Calculated properties

Task: estimate the GGA-PBEsol result for a neutral Cd vacancy in CdS [I4/mmm] (32-atom simulation cell, +3% equibiaxial strain parallel to (001)).
Answer: average outward displacement of the defect's nearest neighbors 0.159 Å and largest host-atom relaxation distance 0.189 Å